{"formula": "orthorhombic aluminum oxide Al₂O₃", "sg": "Pbcn", "case": "Te-for-Al substitution, site fraction 1/16", "xc": "DFT-LDA", "net spin moment of the cell [μB]": 0.999, "largest spin moment on one atom [μB]": 0.386}
{"formula": "Y2CoNiB2N2", "sg": "P-4m2", "case": "Zn substituting for Co, 1 in 4", "xc": "r2SCAN meta-GGA", "lattice constant a [Å]": 3.474, "lattice constant c [Å]": 7.555, "mean distance from the doped site to its 4 nearest neighbours [Å]": 2.232, "change in volume per atom [%]": 1.381}
{"formula": "BaMgAsF", "case": "slab model of the (100) surface, ≈11-Å-thick layer with the outermost As substituted by P, indices in the ordered crystal's lattice basis", "xc": "DFT (PBEsol)", "electron affinity [eV]": 2.34}
{"formula": "tetragonal Au₂ZnAt₄", "sg": "P-42m", "case": "Hg-for-Zn substitution, site fraction 1/4", "xc": "r2SCAN meta-GGA", "calculated widest gap near the Fermi level [eV]": 0.393, "calculated gap between filled and empty levels [eV]": 0.393}
{"formula": "Ir4CoAl5", "sg": "P4/mmm", "case": "(110) surface, 8.4 Å film", "xc": "BEEF-vdW", "density of states within about 0.2 eV of the Fermi level [states/eV per atom]": 0.467, "spin polarisation near the Fermi level [%]": -11.09}
{"formula": "KIn2ClBr2", "sg": "I4/mmm", "xc": "HLE16", "hole mass (harmonic mean over directions) [m_e]": 0.524}
{"formula": "Zn5S2Te3", "sg": "I-4m2", "case": "(100) surface, 8.2 Å film", "xc": "HSE06 hybrid DFT", "mean distance to the nearest neighbour [Å]": 2.455, "distance between the film's outermost nuclei [Å]": 7.419, "shortest distance between two atoms [Å]": 2.289}
{"formula": "monoclinic SrInClBr₂(010) slab", "sg": "P2₁/m", "case": "11.8 Å thick film", "xc": "HSE12+SOC", "remark": "doubtful: it includes the strain energy of another functional's geometry", "surface energy [J/m2]": 0.17}
{"formula": "orthorhombic tin selenide Sn₂Se₃(001) slab", "sg": "Pnma", "case": "21.4 Å thick film", "xc": "MS1", "electron affinity [eV]": 4.59}
{"formula": "orthorhombic CaZnAl intermetallic", "sg": "Imm2", "xc": "BLYP", "remark": "doubtful: it includes the strain energy of another functional's geometry", "energy of formation [eV/atom]": -0.44}
{"formula": "hexagonal Bi₃Se₃O(0001) slab", "sg": "P6₃/m", "case": "9.0 Å thick film", "xc": "r2SCAN+rVV10", "work function [eV]": 4.14}
{"formula": "tetragonal NiAu₄Cu₅ intermetallic", "sg": "P4/mmm", "case": "(110) surface, 4.1 Å thick film", "xc": "optPBE-vdW", "density of states within about 0.2 eV of the Fermi level [states/eV per atom]": 0.586}
{"formula": "monoclinic FeCoPt₂ intermetallic", "sg": "Cm", "case": "(010) surface, 5.4 Å thick film", "xc": "r2SCAN meta-GGA", "density of states within about 0.2 eV of the Fermi level [states/eV per atom]": 0.744, "spin polarisation near the Fermi level [%]": -45.97, "largest spin moment on one atom [μB]": 3.317}
{"formula": "orthorhombic iron palladium aluminum boride Fe₂PdAl₂B₂(100) slab", "sg": "Cmmm", "case": "4.3 Å thick film", "xc": "HSE06 hybrid DFT", "net moment [μB/atom]": 0.73}
{"formula": "trigonal ytterbium aluminum silicide YbAl₂Si₂", "sg": "P-3m1", "case": "neutral missing Al atom, cell size N_atoms = 30", "xc": "r2SCAN meta-GGA", "remark": "doubtful: the average over energy may be far from the value at the Fermi level itself, and can even change the other way", "density of states within about 0.4 eV of the Fermi level [states/eV per atom]": 2.576}
{"formula": "orthorhombic Mg₂ZnS₂Se", "sg": "Cmc2₁", "xc": "HISS", "calculated band gap [eV]": 4.28}